| Compound | Space group | System | Method | Result |
|---|---|---|---|---|
| YScAlN3 | Imm2, #44 | under 4 GPa | PBEsol | longest N–X distance (X = first-shell neighbor) 2.346 angstrom; volume change -1.927 % |
| ordered Ta0.5Nb0.5OS | Cm, #8 | (100) in-plane biaxial strain of +0.8% | PBE+D3(BJ) | atomic volume 16.0 Å^3/atom |
| CaSnO3 | R3m | - | LDA | energy relative to the Pm-3m phase -29.10 meV/atom |
| HfSnS4 | P2/m, #10 | (100) in-plane biaxial strain of -1.5% | PBE+D3(BJ) | lowest Γ-point phonon frequency excluding acoustic modes (imaginary reported as negative) 43.63 1/cm |